Simulation summary

Within r2SCAN meta-GGA, rhombohedral palladium silver nitride (PdAgN2) (space group No. 166) (in the PdAgO2 lattice) is found to have a density of states within about 0.2 eV of the Fermi energy of 0.951 states/eV per atom, an average band velocity magnitude at E_F of 2.326 10⁵ m/s, a direction-averaged Drude plasma frequency of 3.553 eV, an ω_p (basal plane) of 3.657 eV, a c-axis Drude plasma frequency of 3.336 eV and a direction-averaged ρλ of 10.12 10⁻¹⁶ Ω m².